Calculated properties

Crystal & System & Theory & Remark & Shortest Pb–Se bond length for 5-coordinate Pb [angstrom] & Longest Pb–Se bond length (5-fold coordinated Pb) [angstrom] & Shortest Ge–Se bond length for 5-coordinate Ge [angstrom] & Longest Ge–Se bond length (5-fold coordinated Ge) [angstrom] \\
\hline
an SnS-type monolayer of PbGeSe2 (Ge and Se above, Pb and Se below) & uniform polarization reversal at fixed lattice, at the transition state & r2SCAN+rVV10 & not checked against measurements & 2.75 & 3.09 & 2.50 & 3.36 \\